Simulation summary

At the B3LYP-D4/C-PCM level, the third transition state in the aqueous cleavage of the Si-H bond of Si(OSiH3)2(SiH3)-H (a cluster model of silicon's native oxide) by OH⁻ with N(CH3)4⁺ (3 further explicit waters, etchant at 1 mol/L, its parts already together, associative path; at this point: H transfer) shows a Si(central)–H(leaving) bond length of 3.420 Å and an imaginary-mode frequency ν<sub>i</sub> (magnitude) of 775 cm-1.
At the B3LYP-D4/C-PCM level, the fourth transition state in the aqueous cleavage of the Si-H bond of SiH2(NH2)-H (a cluster model of hydrogen-rich nitride or polysilazane) by HF2⁻ (3 further explicit waters, etchant at 1 mol/L, associative path; at this point: H transfer) shows a Si(central)–H(leaving) bond length of 3.540 Å and an imaginary-mode frequency ν<sub>i</sub> (magnitude) of 991 cm-1.
At the B3LYP-D4/C-PCM level, the intermediate in the aqueous oxidation of the Si-H bond of Si(OSiH3)(SiH3)2-H (a cluster model of silicon's native oxide) by H2O2 with NH3 (3 further explicit waters, etchant at 1 mol/L, its parts already together, multistep oxidation; at this point: adduct) shows a Si(central)–H(leaving) bond length of 1.495 Å.
According to ωB97X-D3(BJ), the gas-phase ligand exchange RuCl4 + SiH2Cl2 → RuHCl3 + SiHCl3 has a length of the silicon–hydrogen bond that reacts in the second reactant of 1.47 Å, a Mayer bond order of the reacting Si-H bond in the second reactant of 0.94 and a Si Hirshfeld charge (reactant 2) of 0.35 e.
According to ωB97X-D3(BJ), the gas-phase insertion pathway from SiH(CH<sub>3</sub>)<sub>3</sub> + GeH<sub>2</sub> to CH<sub>3</sub>Si(CH<sub>3</sub>)<sub>2</sub>GeH<sub>3</sub> has a r(Si–H) of the reacting bond in the first reactant of 1.49 Å, a Mayer bond index for the Si-H bond that reacts in the first reactant of 0.94 and an atomic charge of Si in the first reactant from Hirshfeld population analysis of 0.36 e.
According to ωB97X-D3(BJ), the transition state for the gas-phase ligand-exchange reaction SiH<sub>2</sub>I<sub>2</sub> + Ga(CH<sub>3</sub>)<sub>3</sub> → SiHI<sub>2</sub>CH<sub>3</sub> + GaH(CH<sub>3</sub>)<sub>2</sub> (reaction path with 2S+1 = 1) has an interatomic distance R(Si-H) of the cleaving bond of 1.57 Å, a Si-H Mayer bond order (breaking bond) of 0.57, an interatomic distance R(Ga-C) of the cleaving bond of 2.14 Å, a Ga-C Mayer bond order (breaking bond) of 0.56, a Si···C separation in the nascent bond of 2.25 Å and a Mayer bond order between the bond-forming Si and C atoms of 0.59.
According to ωB97X-D3(BJ), the ligand redistribution SiF<sub>4</sub>(g) + GeH<sub>4</sub>(g) → SiHF<sub>3</sub>(g) + GeH<sub>3</sub>F(g) has a r_Si–H (new bond in product 1) of 1.46 Å, a Mayer bond index for the Si-H bond formed in the first product of 0.97, a Hirshfeld charge q(Si) in the first product of 0.61 e, a newly formed Ge–F bond distance in product 2 of 1.75 Å, a BO_Mayer(Ge–F) of the new bond in product 2 of 0.92 and a Hirshfeld charge on Ge in the second product of 0.41 e.
According to ωB97X-D3(BJ), the gas-phase protolysis SiHCl2N(CH3)2 + HCl → SiCl3N(CH3)2 + H2 has a r(Si–H) of the reacting bond in the first reactant of 1.47 Å, a Mayer bond index for the Si-H bond that reacts in the first reactant of 0.95, an atomic charge of Si in the first reactant from Hirshfeld population analysis of 0.37 e, a length of the hydrogen–chlorine bond that reacts in the second reactant of 1.28 Å and a Mayer bond order of the reacting H-Cl bond in the second reactant of 0.99.
According to B3LYP-D4/C-PCM, the intermediate in the aqueous cleavage of the Si-H bond of Si(OSiH3)2(SiH3)-H (a cluster model of silicon's native oxide) by F⁻ with NH4⁺ (3 further explicit waters, etchant at 1 mol/L, its parts already together, associative path; at this point: adduct) has a Si(central)–H(leaving) bond length of 1.482 Å, a length of the new Si-F bond of 1.865 Å and an angle between the newly bound group and the leaving group at the reaction center of 86 deg.
At the ωB97X-D3(BJ) level, the ligand redistribution SiH<sub>2</sub>I<sub>2</sub>(g) + BBr<sub>3</sub>(g) → SiHBrI<sub>2</sub>(g) + BHBr<sub>2</sub>(g) shows a r(Si–H) of the reacting bond in the first reactant of 1.48 Å, a Mayer bond index for the Si-H bond that reacts in the first reactant of 0.94, an atomic charge of Si in the first reactant from Hirshfeld population analysis of 0.24 e, a length of the boron–bromine bond that reacts in the second reactant of 1.89 Å, a Mayer bond order of the reacting B-Br bond in the second reactant of 1.38 and a B Hirshfeld charge (reactant 2) of 0.09 e.
At the ωB97X-D3(BJ) level, the gas-phase SiH<sub>3</sub>N(CH<sub>3</sub>)<sub>2</sub>···TiCl<sub>4</sub> adduct formed prior to ligand exchange to SiH<sub>2</sub>ClN(CH<sub>3</sub>)<sub>2</sub> and TiHCl<sub>3</sub> (singlet spin state) shows a d(Si–H) for the bond broken by the reaction of 1.47 Å, a MBO(Si–H) for the bond broken during the reaction of 0.97, a d(Ti–Cl) for the bond broken by the reaction of 2.22 Å, a MBO(Ti–Cl) for the bond broken during the reaction of 1.05, a Si–Cl distance (bond formed in the reaction) of 3.16 Å and a MBO(Si–Cl) for the bond formed during the reaction of 0.05.
At the B3LYP-D4/C-PCM level, the first intermediate in the aqueous cleavage of the Si-H bond of Si(SiH3)2F-H (a cluster model of silicon) by water (helped by H3PO4) (3 further explicit waters, etchant at 1 mol/L, associative path; at this point: adduct) shows a Si(central)–H(leaving) bond length of 1.532 Å, a length of the new Si-O bond of 1.816 Å and an angle between the newly bound group and the leaving group at the reaction center of 86 deg.
According to B3LYP-D4/C-PCM, the second transition state in the aqueous cleavage of the Si-H bond of SiH(GeH3)(OH)-H (a cluster model of SiGe) by HF2⁻ (3 further explicit waters, etchant at 1 mol/L, associative path; at this point: Si-H breaks and H transfer) has a Si(central)–H(leaving) bond length of 1.822 Å and an imaginary-mode frequency ν<sub>i</sub> (magnitude) of 380 cm-1.
According to B3LYP-D4/C-PCM, the transition state in the aqueous cleavage of the Si-H bond of Si(CH3)3-H (a cluster model of hydrogen-rich SiC or SiCO) by HF (3 further explicit waters, etchant at 1 mol/L, direct path with no adduct; at this point: Si-F forms, Si-H breaks and 4 H transfers) has a Si(central)–H(leaving) bond length of 1.644 Å, an imaginary-mode frequency ν<sub>i</sub> (magnitude) of 590 cm-1, an interatomic distance r(Si-F) for the developing bond of 1.918 Å and an angle between the forming bond and the leaving-group bond of 171 deg.
According to B3LYP-D4/C-PCM, the intermediate in the aqueous cleavage of the Si-H bond of Si(SiH3)3-H (a cluster model of silicon) by HF2⁻ (no further explicit waters, etchant at 1 mol/L, associative path; at this point: adduct) has a Si(central)–H(leaving) bond length of 1.706 Å, a length of the new Si-F bond of 1.754 Å and an angle between the newly bound group and the leaving group at the reaction center of 180 deg.
At the B3LYP-D4/C-PCM level, the transition state in the aqueous oxidation of the Si-H bond of SiH2(SiH3)-H (a cluster model of silicon) by H2O2 with HCl (3 further explicit waters, etchant at 1 mol/L, its parts already together, one-step oxidation; at this point: Si-O forms, H-O forms, Si-H breaks, O-O breaks and H transfer) shows a Si(central)–H(leaving) bond length of 1.578 Å, an imaginary-mode frequency ν<sub>i</sub> (magnitude) of 802 cm-1, an interatomic distance r(Si-O) for the developing bond of 2.915 Å and an angle between the forming bond and the leaving-group bond of 11 deg.